DFT results

layered hexagonal (held flat) AlN with Mg on 4.17% of the cation sites and O on 4.17% of the anion sites, stress-free, one quasi-random Al46Mg2N46O2 cell by r2SCAN+rVV10 → average Bader charge per Al atom 2.53 e, average Bader charge per Mg atom 1.71 e, average Bader charge per N atom -2.53 e, average Bader charge per O atom -1.79 e
Mg and Hf co-doped wurtzite AlN (16.7% and 16.7% of cation sites, respectively), (0001) film, -1% epitaxial strain, one Al32Mg8Hf8N48 SQS supercell by r2SCAN+rVV10 → average Bader charge per Al atom 2.50 e, average Bader charge per Mg atom 1.69 e, average Bader charge per Hf atom 2.31 e, average Bader charge per N atom -2.33 e